Computed values

Calculations on MgTeO4 (space group No. 65) with r2SCAN+rVV10 yield a volume of 11.0 Å³/atom.
Calculations on LuYAu2 (space group Fm-3m) with r2SCAN meta-GGA yield a volume of 22.3 Å³/atom.